hafnium carbide [Fm-3m, no. 225], substitutional lithium on the hafnium site by r²SCAN -> Bader charge on Li 0.88 e, magnetic moment on the Li atom 0 μB, V_rel -0.4 Å³, shortest Li-C interatomic distance 2.40 Å
silver [Fm-3m, no. 225], vacancy-mediated migration of lithium, on the Ag sublattice, in a pair with one Ag vacancy by r²SCAN -> q_Bader(Li) at the transition state 0.87 e, magnetic moment of Li at the transition state 0 μB, transition-state relaxation volume -4.3 Å³, shortest Li-Ag interatomic distance at the saddle point 2.82 Å
Li atom dissolved interstitially in amorphous Ru37Ta37N26, initial guess: largest voids, structure relaxed, mean across sites by r²SCAN (remark: a learned potential made the glass) -> electrons lost by Li at the lowest-barrier hop's transition state (Bader analysis) 0.83 e, volume of the Bader basin of Li at the easiest hop's saddle 2.6 Å³, magnetic moment on Li at the transition state for the lowest-energy-barrier hop 0 μB, d_NN(Li) at the saddle point of the lowest-barrier hop 1.83 Å
Nb2N [P-31m], Li on Nb's site by r²SCAN -> Bader charge on Li 0.86 e, magnetic moment on the Li atom 0 μB, V_rel -2.6 Å³, shortest Li-N interatomic distance 2.15 Å
substitutional Li on the W site in amorphous W39Si23N38, avg. over sites by r²SCAN (remark: a learned potential made the glass) -> Bader charge on the Li atom 0.86 e, volume of the Bader basin of Li 3.1 Å³, magnetic moment on Li 0 μB, minimum interatomic distance to Li 2.00 Å